Simulation summary

N12 gives RhScBr6 [C2] an orientationally averaged electronic relative permittivity εr,∞ of 4.833 and a static refractive index n(0) averaged over directions of 2.198.